First-principles data

LuNiSn (Pnma), r2SCAN structure, axes b < a < c
functional: LAK + Boltzmann transport with a constant mean free path
remark: the same calculation in r2SCAN missed its lab check
weak-field ordinary Hall coefficient at 295 K with the magnetic field along the a axis: 4.85 ×10⁻¹⁰ m³/C
weak-field ordinary Hall coefficient at 295 K with the magnetic field along the b axis: 0.092 ×10⁻¹⁰ m³/C
ordinary Hall resistivity per unit field ρ<sub>H</sub>/B at 295 K for weak B along c (negative for electron-like conduction): 2.13 ×10⁻¹⁰ m³/C
orientation-averaged normal Hall coefficient at 295 K (low field, negative for n-type conduction): 2.36 ×10⁻¹⁰ m³/C

single In atom on freestanding pristine hexagonal bilayer SiO<sub>2</sub>
functional: r²SCAN+rVV10
remark: this method missed its lab check
E<sub>sheet</sub> + E<sub>free</sub> atom − E<sub>sheet</sub>+atom at the most stable site: 0.23 eV
E<sub>TS</sub> (through-sheet penetration, free atom = 0): 1.06 eV
energy change on moving one In atom from the bulk to its most stable site: 2.41 eV
energy of the penetration transition state referenced to bulk In: 3.70 eV